Simulation summary

cristobalite-like GeSe2 (I-42d), Zn at the Ge position (ZnGe), 10% Zn doping | r2SCAN (remark: doubtful: the moment doesn't fit the electron count, so bands are partly filled on this k-mesh) | net spin moment of the cell: 1.313 μB | largest spin moment on one atom: 0.128 μB
Ge3PO4F3 (P1), neutral O vacancy defect (VO) (site 2 of 4), 33-atom supercell, referenced to the pure elements | SevenNet-l3i5 (machine-learned potential) | defect formation energy: 3.90 eV
CaAl2Se4 (I422), (100) surface, 14.9 Å film | HSE06 | calculated smallest direct gap: 3.693 eV
AuCu3-type UAl3 | PBEsol (remark: not the ground state) | net moment: 0.56 μB/atom
Nb5GaSb2 (C2/c), neutral Sb vacancy defect (VSb), periodic cell with 32 atoms | HSE06 | density of states within about 0.4 eV of the Fermi level: 0.479 states/eV per atom
La3Pd(110) surface (Cmcm), film thickness 3.7 Å | r2SCAN | density of states within about 0.4 eV of the Fermi level: 1.974 states/eV per atom
KLi2AcBi2 (P-3m1) | PBEsol | calculated widest gap near the Fermi level: 0.625 eV | calculated gap between filled and empty levels: 0.625 eV
Ti3MoCo2 (P4/mmm), (101) surface, 8.6 Å film | EAM (force field) | surface energy: 1.94 J/m2
Ag3TeS3(001) surface (P21/m), film thickness 8.1 Å | optB88-vdW | surface energy: 0.49 J/m2
Sr3Cu2O5 (Immm) | r2SCAN | volume: 13.9 Å³/atom
InGaAl2P4 (I-4), Si at the Al position (SiAl) (site 2 of 2), substituted fraction x = 1/10 | HSE06 (remark: doubtful: it includes the strain energy of another functional's geometry) | substitution energy: 2.37 eV
Mg5Rh6Si(010) surface (Cmmm), film thickness 12.9 Å | r2SCAN | work function: 4.14 eV
Y4AuCu2Zn (R-3m) | PBEsol | density of states within about 0.4 eV of the Fermi level: 0.743 states/eV per atom
HfSnS2Te2 (P3m1), neutral Te-on-S antisite defect (TeS) (site 1 of 4), periodic cell with 36 atoms | HISS | density of states within about 0.4 eV of the Fermi level: 0.226 states/eV per atom
ZrNb2N (P4/nmm) | r2SCAN+D3(BJ)-ATM | density of states within about 0.4 eV of the Fermi level: 0.728 states/eV per atom
La2Pd4ZnAl3 (C222), neutral Zn-on-Al antisite defect (ZnAl) (4-fold site), periodic cell with 30 atoms | HSE06 | density of states within about 0.4 eV of the Fermi level: 0.569 states/eV per atom
W4MoO12 (I4/mmm), Ta substituting for W, 1 in 8 | vdW-DF2 | density of states within about 0.4 eV of the Fermi level: 0.368 states/eV per atom | spin polarisation near the Fermi level: -18.09 % | largest spin moment on one atom: 0.858 μB
ordered Mg0.5Cd0.5S (P-4m2), neutral Cd-on-S antisite defect (CdS), 32-atom supercell, referenced to the pure elements | r2SCAN | defect formation energy: 5.63 eV
BaAuSbTe3 (P21/m) | PBEsol | energy of formation: -0.63 eV/atom
monoclinic WP2, Sn at the P position (SnP) (8-fold site), substituted fraction x = 1/24 | r2SCAN | lattice constant a: 8.593 Å | lattice constant b: 3.210 Å | lattice constant c: 7.483 Å | mean distance from the doped site to its 8 nearest neighbours: 2.765 Å | change in volume per atom: 1.808 %
Ga3N2P (R3), neutral N vacancy defect (VN) (site 2 of 2), periodic cell with 24 atoms | HSE06 | calculated widest gap near the Fermi level: 1.076 eV | calculated gap between filled and empty levels: 0.000 eV
MgVO3 (Cmcm) | DD-r2SCANH | calculated gap between filled and empty levels: 5.621 eV | largest spin moment on one atom: 0.814 μB
MnGeS4 (C2/m), atomically thin sheet, N = 2 layers | r2SCAN | density of states within about 0.2 eV of the Fermi level: 0.146 states/eV per atom | spin polarisation near the Fermi level: 32.93 % | largest spin moment on one atom: 3.120 μB
CdZnPb2As4 (I-4) | HSE06 (remark: doubtful: it includes the strain energy of another functional's geometry) | energy of formation: -0.07 eV/atom